DFT results

monoclinic PdPt3Ga2Al2 (#4) was studied in r²SCAN, where its atomic volume equals 14.6 Å³/atom.

trigonal LaCeSiI (#156) was studied in r²SCAN, where its crystallographic density Dx equals 5.44 g/cm3, its E_compound − E_competing phases equals 56 meV/atom, its atomization energy per atom equals 4.53 eV/atom and its N(EF) equals 0.50 per eV per atom.

Within r²SCAN, orthorhombic Ag2Si2O5 (#37) is found to have an E_form of -2.00 eV/atom.

The (110) surface of Heusler CuAuZn2 (#225) was studied in PBE, where its surface formation energy equals 0.90 J m⁻².

Within r²SCAN, cubic TaPtAl (#216) is found to have a net spin moment of 0.00 μ_B/atom.

Within r²SCAN, H_{i} in orthorhombic Zr2Ga3 (#43) is found to have a single-atom hydrogen binding energy in the host of 0.11 eV, a lattice volume expansion due to a single hydrogen interstitial of 1.9 Å^3 and a change in total cell magnetisation on addition of one hydrogen atom of 0.00 Bohr magnetons.

Within r2SCAN+rVV10, V_{Br}^{×} in rhombohedral HfSnBr6 (#148) (Br-rich growth conditions) is found to have an E_f of 3.09 eV.

Within VASP (PBE, initial state), the HO–Si–CH2–Si(O)(O)–OH surface dimer under +0.5% strain is found to have an O 1s XPS peak shift of -0.91 eV and a Si 2p CLS (right atom) of 1.44 eV.

Within r²SCAN, Ba5Nb2O10 (C2221) is found to have a net spin moment of 0.00 μ_B/atom.

Within our DFT code (LDA, charged gate), H|Si2|H with 14×10¹² holes per cm² is found to have a Stark-effect gap shift ΔEg of -5 meV and a capacitance-equivalent thickness t_CET of 1.69 nm.

half-Heusler NbRhSn was studied in r²SCAN, where its crystallographic density Dx equals 8.91 g/cm3, its E_compound − E_competing phases equals -171 meV/atom and its atomization energy per atom equals 5.62 eV/atom. Experimentally, it has a density of 9.06 g/cm³ (AgAsMg type, powder, X-ray density).

Within the learned potential PET-MAD, at its own relaxed structure and not DFT's, orthorhombic CsLaSnH (#63) is found to have a volume after relaxation with a machine learning potential of 32.06 Å³/atom, a formation energy ΔEf with structures relaxed and evaluated by a machine-learned interatomic potential of -0.528 eV/atom and a ML-potential decomposition energy (negative if stable, all structures relaxed with the same potential) of 108 meV/atom.

The (100) surface of cristobalite-type PON (#24) was studied in r²SCAN, where its E_vac − E_VBM equals 8.71 eV.

Within HSE06, monoclinic Ca3V2O8 (#12) is found to have a calculated VBM–CBM gap of 5.13 eV. Experiment gives Ca3V2O8 (R3c) an optical gap of 3.5 eV (fundamental absorption boundary, optical absorption).

monoclinic BiBrCl6 (#5) was studied in DD-RSH-CAM with spin-orbit coupling, where its calculated Eg^dir − Eg (DD-RSH-CAM) equals 0.05 eV.

Within r²SCAN, cubic Re3Ge3As4 (#229) is found to have an E_form of 0.00 eV/atom.

tetragonal PrCo2As2 (#139) was studied in r²SCAN (remark: 4f levels left out), where its calculated VBM–CBM gap equals 0.00 eV.

The (001) surface of RbLu4In5 (P4/mmm) was studied in PBE, where its E_vac − EF equals 1.90 eV.

cubic LiEuF3 (#221) was studied in r²SCAN, where its E_form equals -3.69 eV/atom.

trigonal KSn2F5 (#143) was studied in r²SCAN, where its E_form equals -2.60 eV/atom.

Li2CdSiS4 (I-42m) was studied in r2SCAN+rVV10, where its atomic volume equals 20.2 Å³/atom.

NbO(PO4) (P4/n) was studied in r2SCAN, with faces that PET-OMat relaxed and DFT didn't, where its E_f of a 5 nm particle (ML-relaxed slabs, no DFT relaxation) equals -2.619 eV/atom.

The (101) surface of Ta2Si (I4/mcm) was studied in r2SCAN+rVV10, where its E_vac − EF equals 4.06 eV.

tetragonal LaCuBiAs (#129) was studied in PBEsol, where its net spin moment equals 0.00 μ_B/atom.